Simulation summary

DFT (LDA) predicts that the neutral niobium vacancy (VNb) in Ti₂NbZn (P4/mmm, no. 123) (32-atom supercell, elemental reference states) (remark: doubtful: it includes the strain energy of another functional's geometry) has a ΔE_f of 2.50 eV.

hybrid DFT (HSE06) predicts that the neutral nitrogen vacancy (VN) (site 2 of 3) in Ca₂LaTaN₄ (Pmn2₁, no. 31) (32-atom supercell, elemental reference states) (remark: doubtful: it includes the strain energy of another functional's geometry) has a ΔE_f of 3.64 eV.

PET-MAD-S 1.6+D3(BJ) (machine-learned potential) gives a neutral Sr interstitial in RaSr3S4 (Cmmm) (32-atom cell, from the pure elements) a ΔE_f of 3.81 eV.

PET-OMat-S (machine-learned potential) predicts that the neutral yttrium vacancy (VY) (next to 3 Sn, 3 Te and 2 Y) in Y₁₀Sn₃Te₃ (P6̄2m, no. 189) (32-atom supercell, elemental reference states) has a ΔE_f of 0.95 eV.